- SrCa3S4 in P4/mmm: PET-OMat-S (machine-learned potential) (remark: without LO-TO splitting) highest zone-center phonon frequency 280 cm-1
- MgBe4SSe4 in I-4m2: PET-MAD-S 1.6 (machine-learned potential) (remark: without LO-TO splitting) highest zone-center phonon frequency 593 cm-1
- ScZn2GaAl in Imm2, in the unit cell of LaZn2GaAl: PBEsol (remark: without LO-TO splitting) highest zone-center phonon frequency 251 cm-1
- Mg2HfIn in P4/mmm: HSE06 (remark: without LO-TO splitting) highest zone-center phonon frequency 273 cm-1
- SrCaNb2B8 in Immm: PBEsol (remark: without LO-TO splitting) highest zone-center phonon frequency 794 cm-1
- W2RuNi in Pmm2, uniaxially strained by +2% along [001], zero transverse strain: PET-OMat-S (machine-learned potential) (remark: without LO-TO splitting) highest zone-center phonon frequency 216 cm-1
- NbCoNiAl in F-43m, at p = 6 GPa: PBEsol (remark: without LO-TO splitting) highest zone-center phonon frequency 328 cm-1
- La2CoSn in R3m: PET-OMat-S (machine-learned potential) (remark: without LO-TO splitting) highest zone-center phonon frequency 187 cm-1
- MgHg6Te7 in R3m: PET-OMAD-S (machine-learned potential) (remark: without LO-TO splitting) highest zone-center phonon frequency 248 cm-1
- Tl3VO4 in Imm2, [100] axis strained uniaxially by +1.5%: PBEsol (remark: without LO-TO splitting) highest zone-center phonon frequency 818 cm-1
- NbCoPtSi2 in I-4m2: r2SCAN (remark: without LO-TO splitting) highest zone-center phonon frequency 575 cm-1
- La3AlS in Pm-3m: PBEsol (remark: without LO-TO splitting) highest zone-center phonon frequency 372 cm-1